Calculated properties

TASK predicts that rhombohedral BaBi3LiO12Sr3 (R-3m) has a calculated energy band gap of 1.60 eV.
rev-vdW-DF2 predicts that the (1 0 0) facet of tetragonal BiPd4Pt4 (I4/mmm) (film thickness 8.5 Å) has a calculated energy band gap of 0.00 eV.
DFT (PBEsol) predicts that the (010) surface of Ba2GeO2S2 (P21/m) (15.3 Å film) has a calculated energy band gap of 2.91 eV.
N12-SX predicts that monoclinic HfK2Li2Se4 (C2/m) has a calculated energy band gap of 1.96 eV.